| Crystal | Space group | System | Method | Remark | Result |
|---|---|---|---|---|---|
| UCo2In | Fm-3m, No. 225 | - | MS0 | doubtful | E_f -0.1 eV per atom |
| B2 PdAl | Pm-3m | +1% uniaxial strain along [111] | HSE06 | - | volume 14 Å³ per atom |